First-principles data

| compound | symmetry | method | remark | magnetic moment [μB per atom] |
|---|---|---|---|---|
| AlLa2N5W | P4/nmm, tetragonal | r²SCAN | - | 0.00 |
| FeLa2Te4 | I-4m2, tetragonal | r2SCAN+rVV10 | - | 0.00 |
| BrCr2ISe2 | Imm2, orthorhombic | r2SCAN+rVV10 | the magnetic order is undecided | 1.00 |
| GeW2S6 | C2/m | r2SCAN+rVV10 | - | 0.00 |
| Al4Si3 | R-3m, rhombohedral | r²SCAN | - | 0.00 |
| HfMnSc2Se6 | P-1, triclinic | r2SCAN+rVV10 | - | 0.00 |
| Fe4Mn4Ti3Zr | R3m, rhombohedral | r²SCAN | - | 0.90 |
| Li2MgS3Yb | Pnma, orthorhombic | r²SCAN | - | 0.00 |